DFT results

| Formula | Space group | System | Theory | Remark | Result |
|---|---|---|---|---|---|
| In-Ga-Zn oxide (amorphous, 1:3:6 metal atomic ratio) | - | Ga atom (with a share of the trapped electrons; neighbours O at 1.88, 1.92 and 1.93 Å; nearest metal Zn at 2.51 Å; 1.66 Å from the defect) at an O vacancy holding one H (charge -1; as H on metal; the missing O was bonded to 1 In, 1 Ga and 2 Zn; nearest metals Zn at 1.5 Å, Ga at 1.7 Å, Zn at 2.0 Å, In at 2.6 Å and Ga at 3.5 Å) | LAK ΔSCF on r2SCAN geometries | not checked against measurements; a learned potential made the glass; metals trap two of the electrons, and in HSE06 such forms are almost never as stable as charge +1; without the cell's charged background, about 0.2 eV higher per unit of positive charge | Ga 2p binding energy relative to the average for gallium in the defect-free film -0.45 eV |
| pseudomorphic Al0.25Ga0.75N/GaN(0001) | - | Ga atom (bonded to 4 N at 1.95 to 1.96 Å; 3.4 Å from the defect's centre; 4.2 Å into the Al0.25Ga0.75N from the interface at the Ga face (0001) of GaN) (the lower in binding energy of 2 such) at interstitial H (charge +1; 5.3 Å into the Al0.25Ga0.75N from the interface at the Ga face (0001) of GaN) in a stack | HSE06 ΔSCF | atoms' shifts narrowly missed their lab check; one small model of the interface; the alloy is an ordered stand-in | ΔE_B(Ga 2p) relative to the same atom in the defect-free system 0.32 eV |
| In-Ga-Zn oxide (amorphous, 1:1:4 metal atomic ratio) | - | metal atom (of those within 4 Å) whose 1s level changes most at interstitial H (charge +1) | LAK ΔSCF on r2SCAN geometries | not checked against measurements; a learned potential made the glass; without the cell's charged background, about 0.2 eV higher per unit of positive charge; some sites include a lasting rearrangement of the glass | avg. ΔBE(Ga 2p) (4 Ga sites, vs. mean Ga BE of the defect-free film) 0.37 eV; minimum Ga 2p core-level binding-energy shift over 4 Ga sites (relative to the Ga mean in the defect-free film) 0.10 eV; ΔBE(Ga 2p) relative to the Ga mean in the defect-free film (max of 4 Ga sites) 0.61 eV; avg. ΔBE(Zn 2p) (14 Zn sites, vs. mean Zn BE of the defect-free film) 0.18 eV; minimum Zn 2p core-level binding-energy shift over 14 Zn sites (relative to the Zn mean in the defect-free film) -0.57 eV; ΔBE(Zn 2p) relative to the Zn mean in the defect-free film (max of 14 Zn sites) 0.83 eV |
| zinc blende gallium arsenide | #216 | beryllium–selenium defect pair (BeGa–SeAs), charge 0, atom: Ga with 3 As at 2.44 to 2.45 Å and 1 Se at 2.55 Å, 2.6 Å from the defect | PBEsol ΔSCF on r2SCAN geometries | such values missed their lab check, which had only other elements; one k-point can split like atoms by about 0.3 eV | Ga 2p core-level binding energy shift from the defect-free crystal 0.29 eV |
| amorphous InGaZnO4 (cooled at 3 K/ps) | - | Ga atom (neighbours O at 1.80, 1.83 and 1.83 Å; H at 1.70 Å; nearest metal Zn at 3.16 Å; 1.7 Å from the defect) at an O vacancy holding one H (charge +1; as H on metal; the missing O was bonded to 1 In, 1 Ga and 1 Zn; nearest metals Ga at 1.9 Å, Zn at 1.9 Å, In at 2.2 Å, Ga at 3.5 Å and Ga at 3.5 Å) | r2SCAN ΔSCF | not checked against measurements; a learned potential made the glass; without the cell's charged background, about 0.2 eV higher per unit of positive charge | Ga 2p binding energy relative to the average for gallium in the defect-free film 0.62 eV |
| amorphous Ga2O3 | - | Ga atom (with a share of the trapped electrons; neighbours O at 1.90, 1.91, 1.93 and 2.21 Å; nearest metal Ga at 2.48 Å; 1.76 Å from the defect) at an O vacancy with one H 2.6 Å away (charge -1; as H on metal; the missing O was bonded to 4 Ga; the metals nearest to the vacant site are Ga at 1.5 Å, Ga at 1.8 Å, Ga at 2.3 Å, Ga at 2.3 Å and Ga at 3.3 Å) | HSE06 ΔSCF on r2SCAN geometries | not checked against measurements; a learned potential made the glass; metals trap two of the electrons; without the cell's charged background, about 0.2 eV higher per unit of positive charge | Ga 2p binding energy relative to the average for gallium in the defect-free film -0.71 eV |
| In-Ga-Zn oxide (amorphous, 1:4:1 metal atomic ratio) | - | Ga atom (neighbours O at 1.81, 1.84, 1.88 and 1.98 Å; nearest metal Zn at 2.82 Å; 2.61 Å from the defect) at interstitial H (charge +1; as a hydroxyl; nearest metals Ga at 2.5 Å, Ga at 2.6 Å, Ga at 2.6 Å, Ga at 3.1 Å and Ga at 3.2 Å) | HSE06 ΔSCF on r2SCAN geometries | not checked against measurements; a learned potential made the glass; without the cell's charged background, about 0.2 eV higher per unit of positive charge | Ga 2p binding energy relative to the average for gallium in the defect-free film 0.48 eV |
| In-Ga-Zn oxide (amorphous, 3:2:1 metal atomic ratio) | - | Ga atom (neighbours O at 1.83, 1.85, 1.85 and 1.88 Å; nearest metal In at 3.28 Å), sample 5, generated by quenching, no defect introduced | HSE06 ΔSCF on r2SCAN geometries | not checked against measurements; a learned potential made the glass | Ga 2p binding energy relative to the average for gallium in the defect-free film 0.02 eV |